{"formula": "Heusler Fe2CrSi", "xc": "DFT (r2SCAN)", "VB1–VB2 splitting in the spin channel of the VBM [eV]": 0.00}
{"formula": "Ag2TcBr4F2", "sg": "P-1, No. 2", "xc": "r²SCAN+rVV10", "VB1–VB2 splitting in the spin channel of the VBM [eV]": 0.10}